With DFT (r2SCAN), we obtain for substitutional Sn on the Si site at the C core of the basal 30° Shockley partial dislocation in SiC in P63mc, No. 186 (4H polytype, Burgers vector 1/3⟨1-100⟩, line along ⟨11-20⟩, glide plane (0001), core structure: glide set, with its core atoms paired along the line, one defect per 12.3 Å of line) (remark: not checked against measurements) a transition level above the bulk valence band (0/-1, at the core) of 1.55 eV.